crystal & space group & system & method & remark & result \\
\hline
baddeleyite (ZrO$_2$) & - & complex of a carbon atom occupying an oxygen lattice site and a carbon atom occupying an oxygen lattice site, charge +2, on the O site with 3 Zr at 2.05 to 2.16 Å, atom: C with 1 C at 1.25 Å and 3 Zr at 2.36 to 2.75 Å, part of the defect & PBEsol ΔSCF on r2SCAN geometries & such values missed their lab check; less sure, as charge may have moved towards the hole & C 1s core-level shift with respect to the carbon interstitial in the +4 charge state -7.34 eV \\
the aqueous oxidation of the Si-Si bond of Si(OH)3-SiH3 (a cluster model of silicon) by H2O2 & - & 6 further explicit waters, etchant at 1 mol/L, an alternative to the lowest path found, multistep oxidation & ωB97M-V/SMD//B3LYP-D4 & this method missed its lab check & overall free-energy barrier ΔG‡ (25 °C, largest climb from the reactants or any earlier minimum) 95.8 kJ mol⁻¹ \\
wurtzite GaN with 12.5% Zn and 12.5% Si on the cation sublattice & - & unstressed, disorder represented by a single Ga$_{36}$Zn$_6$Si$_6$N$_{48}$ quasirandom cell & PBEsol & the same calculation in HSE06 missed its lab check & theoretical band gap (counting any defect levels) 1.25 eV \\
film of HfO$_2$ on nitrided-SiO$_2$/Si(001) & - & O atom (bonded to 4 Hf at 2.08 to 2.25 Å; 2.2 Å into the amorphous HfO2 from the SiO2/HfO2 interface nearest the channel's lower face) in a stack & r2SCAN ΔSCF on HSE06 geometries & atoms' shifts narrowly missed their lab check; one small model of the interface; a final state kept from drawing electrons into an empty level; includes this model's interface dipole & O 1s binding energy shift with respect to the average peak position within the amorphous SiO$_2$ on the upper surface of the channel -0.68 eV \\
monoclinic β polymorph of Ga$_2$O$_3$ (C2/m) with O-site Se doping (site fraction 2.78%, dopant density 1.6×10²¹/cm³) & - & periodic array of neutral dopants, site beside 3 Ga (1 of them tetrahedral), at the undoped r2SCAN lattice, no spin-orbit coupling & r2SCAN & not checked against measurements & number of free carriers per dopant atom in the host bands 0.00 \\
hexagonal gallium nitride (GaN) & P6$_3$mc & Fe on Ga's site at the threading edge (a-type) dislocation, Burgers vector 1/3⟨11-20⟩, line along [0001], glide plane (1-100), core structure: 5/7 ring, one defect per 10.4 Å of line & dielectric-dependent r2SCAN hybrid on r2SCAN geometries & the same calculation in r2SCAN missed its lab check in Si & binding energy of the defect to the dislocation, positive for attraction, Fermi level 51% of the way from VBM to CBM, charge state +1 at the core vs 0 in the bulk 0.91 eV \\
amorphous In-Ga-Zn oxide (In:Ga:Zn = 2:1:1) & - & O atom (bonded to 2 In and 1 Ga; 2.78 Å from the defect) at interstitial H (charge +1; as a hydroxyl; nearest metals Ga at 2.3 Å, Zn at 2.5 Å, In at 2.7 Å, Ga at 2.7 Å and Zn at 2.8 Å) & LAK on r2SCAN geometries & such values missed their lab check; a learned potential made the glass & ¹⁷O quadrupolar coupling constant C_Q 4.98 MHz \\
an isolated pair of neutral Sr and Y atoms & - & lowest electronic state found, relative to the separate atoms & scalar-relativistic PBE0 & not checked against measurements & interaction energy at a separation of 2.2 Å 2.821 eV; interaction energy at a separation of 2.4 Å 1.494 eV; interaction energy at a separation of 2.6 Å 0.775 eV; interaction energy at a separation of 2.8 Å 0.209 eV; interaction energy at a separation of 3 Å -0.115 eV \\
orthorhombic antipolar Hf$_{0.5}$Zr$_{0.5}$O$_2$ (space group No. 61, Pbca) containing yttrium on 6.25% of its cation sites and charge-balancing oxygen vacancies on 1.56% of its O sites & - & film constrained in plane to the (111) net of the polar phase, biaxially strained by +1%, own lowest-energy orientation, alloy modeled by one Hf$_{15}$Zr$_{15}$Y$_2$O$_{63}$ SQS & HSE06 on r2SCAN+rVV10 geometries & not checked against measurements & highest occupied electronic level measured from that of the polar Pca2_1 film, with energies lined up at the anions -0.09 eV; CBM position referenced to the CBM of the polar Pca21 film, using anion alignment 0.10 eV \\
4H-SiC & P63mc & Si on C's site next to a vacancy of C, 4H polytype, charge +1, spin 1/2, on the quasi-cubic site of C and the quasi-cubic site of C, about C1 symmetry, nucleus: C with 4 Si at 1.86 to 1.90 Å, 3.78 Å from the atom with the most spin & PBEsol on HSE06 geometries & - & ¹³C Fermi contact term a 17.7 MHz; ¹³C anisotropic hyperfine parameter b (A∥ = a + 2b) 5.01 MHz; spin-up minus spin-down electron count in the atom's Voronoi cell 0.046 electrons \\
reaction Al(C$_2$H$_5$)F$_2$(a) → Al(C$_2$H$_5$)F(a) + F(a) on Al-terminated γ-TiAl(110) & - & - & r2SCAN+rVV10//rev-vdW-DF2 & the same calculation in rev-vdW-DF2 missed its lab check; the slab's lower magnetic state isn't used & reaction barrier measured from the adsorbed reactant 0.71 eV; TS energy vs. gas-phase reactant -1.55 eV \\
amorphous InGaZnO$_4$ with a low mass density of 5.53 g cm⁻³ & - & O atom (bonded to 1 In and 2 Ga; 3.13 Å from the defect) at an O vacancy (charge 0; the missing O was bonded to 4 In; nearest metals In at 2.0 Å, In at 2.1 Å, In at 2.5 Å, In at 2.5 Å and Ga at 3.5 Å) & r2SCAN & not checked against measurements; a learned potential made the glass; with the core hole its sign may differ & initial-state contribution to the O 1s binding energy shift from the average over O atoms in the defect-free film 0.44 eV; ΔE$_B$(O 1s, initial state) with respect to the same site in the defect-free cell -0.27 eV \\
the aqueous equilibrium [NbO(O2)(OH)2(H2O)2]⁻ ⇌ [NbO(O2)(OH)3(H2O)]²⁻ + H⁺ & - & ligand, in any protonation state: peroxide & ωB97M-V/SMD//B3LYP-D4 with no outer waters and a literature proton hydration energy & this method missed its lab check; the method's mean absolute error on like measurements is 4.1 log units & pK_a at 25 °C 10.9; Δ$_r$G⦵(25 °C) 62.4 kJ mol⁻¹ \\
cyclo[C(CHCH)CHCHCHCH]* → cyclo[C(CHC)CHCHCHCH]* + H* on Ru(10$\bar{1}$1) & - & - & optB88-vdW//rev-vdW-DF2 & the same calculation in rev-vdW-DF2 missed its lab check & reaction barrier measured from the adsorbed reactant 0.46 eV \\
gas-phase dissociation SiMe3(NH2) → SiMe3 + NH2 & - & - & r2SCAN-D4//ωB97X-D3(BJ) & not checked against measurements & bond dissociation energy at 0 K 4.34 eV \\
orthorhombic magnesium nickel germanide (MgNiGe) & Pnma & monocrystalline with (100) top facet, current flow in the plane of that facet and normal to [010], zero surface specularity & r2SCAN + a Boltzmann size-effect model & not checked against measurements; its bulk resistivity comes from a calculation that missed its lab check & square-wire resistivity at 295 K and 5 nm linewidth 45.1 μΩ·cm; square-wire resistivity at 295 K and 10 nm linewidth 31.2 μΩ·cm; square-wire resistivity at 295 K and 20 nm linewidth 23.9 μΩ·cm \\
adsorbed Ni(CO)$_4$ on alpha-cristobalite SiO$_2$(101), 4.9 single SiOH/nm² & - & non-dissociative adsorption, θ = 0.61 nm⁻² & ωB97M-V//r2SCAN+rVV10 & the same calculation in r2SCAN+rVV10 missed its lab check & adsorption energy (negative if bound) -0.49 eV \\
reaction 1/2 [RhCl(PF3)2]2(g) + 1/2 chd(g) → Rh(s) + 1/2 C6H6(g) + 2 PF3(g) + HCl(g) & - & chd: 1,3-cyclohexadiene & CCSD(T) with measured sublimation enthalpies & - & reaction enthalpy at 298 K 0.82 eV \\
one adsorbed copper atom on the (110) surface of Cu & - & - & transition-state theory on PBEsol with r2SCAN+rVV10's prefactor & the same calculation in r2SCAN+rVV10 missed its lab check on barriers; the prefactor is assumed, and may be tenfold off & adatom-surface atom exchange rate per path at 25 °C 630000 s⁻¹; adatom-surface atom exchange rate per path at 100 °C 1.3e+07 s⁻¹; adatom-surface atom exchange rate per path at 250 °C 4.3e+08 s⁻¹; adatom-surface atom exchange rate per path at 400 °C 2.9e+09 s⁻¹ \\
isolated neutral Cd–Cd atom pair & - & head-on approach along the lowest potential curve found, at the stated c.m. energy & scalar-relativistic PBE0 & not checked against measurements & r$_{min}$ at 1000 eV 0.713 Å; r$_{min}$ at 3000 eV 0.516 Å \\
reaction Ni(iPr-amd)2* → Ni(CH3CH(CH3)NC(CH3)NC(CH3)CH3)(iPr-amd)* + H* on Al/Ni-terminated NiAl(110) precovered with 0.6 iPr-amd per nm² & - & 1.64 nm² cell, iPr-amd: N,N'-diisopropylacetamidinate & RPBE//rev-vdW-DF2 & the clean surface was searched harder than the layer; it binds differently on the clean surface & E$_{TS}$(covered) − E$_{TS}$(clean), both relative to the gas phase 0.30 eV \\
CuAl2 & I4/mcm & - & r2SCAN & - & clamped-ion B under isotropic strain 113 GPa \\
gas-phase dissociation Ta(NtBu)(NEt2)3⁺ → Ta(NtBu)(NEt2)2⁺ (rearranged) + NEt2 & - & - & ωB97M-V//ωB97X-D3(BJ) & not checked against measurements & 0 K dissociation energy 2.73 eV \\
porous organosilicate glass (SiCOH) with two methyl groups to three Si (modelled as Si27C18O45H54) & - & reaction Si-CH3 + NH3 → Si-NH2 + CH4 of one molecule with one Si-CH3 bond, at one 1.84 Å bond picked for a low transition state and for a low product, with the attacked Si bonded to 3 O and 1 C, and the leaving C to 3 H and 1 Si at angles of 111°, 111° and 111° to the bond & rev-vdW-DF2 on r2SCAN+rVV10 geometries & not checked against measurements; the glass is a bond-switching model & pre-reactive complex energy relative to the separated reactants (free molecule and empty glass) -0.36 eV \\
D022 TaPd3 & I4/mmm & r2SCAN structure & LAK + Boltzmann transport with a constant mean free path & the same calculation in r2SCAN missed its lab check & Hall carrier density at 295 K from the absolute value of the average Hall coefficient 2.94 ×10²² cm⁻³; Hall mobility at 295 K normalized to a 1 nm mean free path 1.43 cm2/V·s \\
freestanding rutile-type TiO$_2$ (P42/mnm) nanosheet with (110) faces and a thickness of 4 cation layers & - & 1 adsorbed NH$_3$ per face in a 2×1 cell (38 Å²) & HSE06 on r2SCAN+rVV10 geometries & not checked against measurements; sensitive to the arrangement of H & absolute electrostatic potential energy difference between the vacuum regions on either side of the slab 0.00 eV; ionisation energy minus that of the adsorbate-free film (taken from the bulk valence band edge, mean of both sides) -1.92 eV \\
amorphous multicomponent oxide with In, Ga and Zn cations in a mole ratio of 4:1:1 & - & Ga atom (neighbours O at 1.89, 1.91, 1.93 and 2.05 Å; nearest metal Ga at 2.86 Å; 1.9 Å from the defect) with the most spin in its sphere at an O vacancy holding one H (charge 0; as H on metal; the missing O was bonded to 3 In and 1 Zn; nearest metals In at 1.9 Å, Ga at 1.9 Å, In at 2.5 Å, In at 3.0 Å and Zn at 3.0 Å) & r2SCAN & not checked against measurements; a learned potential made the glass; the structure isn't a minimum in HSE06; it may ionize in a larger cell; this method's Ga and In couplings were 30 to 70% too small in two measured radicals; the isotropic part lacks core polarization; this form is never the stable one in HSE06 & isotropic ⁶⁹Ga hyperfine interaction A$_{iso}$ 1143 MHz; gallium-69 principal hyperfine value of least magnitude 1091 MHz; intermediate-magnitude principal value of the ⁶⁹Ga hyperfine tensor 1091 MHz; ⁶⁹Ga hyperfine tensor eigenvalue of greatest magnitude 1247 MHz \\
Gd-doped polar orthorhombic Hf$_{0.5}$Zr$_{0.5}$O$_2$ (Pca2₁) with Gd on 6.25% of cation sites and charge-compensating vacancies on 1.56% of O sites & - & (001) epitaxial film, biaxial strain of -2%, alloy modelled by one Hf$_{15}$Zr$_{15}$Gd$_2$O$_{63}$ SQS, spatially uniform switching via a tetragonal structure & HSE06 on r2SCAN+rVV10 geometries & not checked against measurements & ferroelectric switching barrier 44.0 meV per formula unit \\
cubic magnesium oxide (MgO) & Fm$\bar{3}$m & complex of a missing magnesium atom and a lithium atom occupying a magnesium lattice site, energetically preferred configuration in each charge state & HSE06 & the supercell may bias an open shell's anisotropy; not checked against measurements & lowest eigenvalue of the elastic dipole tensor in charge state 0 (positive for lattice expansion) -1.5 eV; median of the three elastic dipole tensor eigenvalues for the defect with charge 0 (positive when the crystal tends to expand) 6.7 eV; elastic dipole tensor, max. principal value (q = 0, > 0 for expansion) 9.1 eV \\
amorphous multicomponent oxide with In, Ga and Zn cations in a mole ratio of 2:3:1 & - & O atom (bonded to 2 In and 1 Ga; to 3 In and 1 Ga without the defect; 2.32 Å from the defect) at an O vacancy holding two H (charge 0; as two H on metals; the missing O was bonded to 1 In and 2 Ga; nearest metals Ga at 1.8 Å, In at 2.1 Å, Ga at 2.5 Å, Zn at 3.3 Å and Ga at 3.4 Å) & r2SCAN & such values missed their lab check; a learned potential made the glass & ¹⁷O quadrupolar coupling constant C_Q -4.14 MHz; EFG asymmetry parameter η 0.77 \\
amorphous In-Ga-Zn oxide (In:Ga:Zn = 5:1:3) & - & O atom (bonded to 2 In and 2 Zn; 3.65 Å from the defect) at an O vacancy holding one H (charge -1; as H on metal; the missing O was bonded to 1 Ga and 2 Zn; nearest metals In at 1.6 Å, In at 1.8 Å, Zn at 1.9 Å, Zn at 3.5 Å and In at 3.6 Å) & r2SCAN & such values missed their lab check; a learned potential made the glass; it may ionize in a larger cell; metals trap two of the electrons, and in HSE06 such forms are almost never as stable as charge +1 & ¹⁷O quadrupolar coupling constant C_Q 0.83 MHz; EFG asymmetry parameter η 0.58 \\
Y in place of Hf paired with a vacancy of O at the 180° domain wall on (010) in polar orthorhombic (Pca21) Hf0.5Zr0.5O2 & - & with the tetragonal pattern kept and the polar layers in register, cations ordered in planes that alternate along c, charge +1, defect at (0, 0, 0) and (0.25, -0.25, -0.25) of the non-polar parent's cell, 3-fold O site, one defect per 53 Å² of wall & r2SCAN+rVV10 & the defect changes its form as the wall passes & shortest bond length of Y in the energetically favoured domain 2.17 Å; net Bader charge of Y in the lower-energy domain 2.22 e \\